At the r2SCAN meta-GGA level, Ta<sub>5</sub>Mn<sub>4</sub>Co [No. 123] shows a ΔE<sub>f</sub> of -0.14 eV per atom. According to r²SCAN+rVV10 shifted to the HSE06 gap, KSmSiSe4 [P21] has a refractive index approximately perpendicular to (001) at a wavelength of 589 nm of 2.38, a n (E ∥ b, λ = 589 nm) of 2.46 and a refractive index at 589 nm for light polarized at 5° to a of 2.52.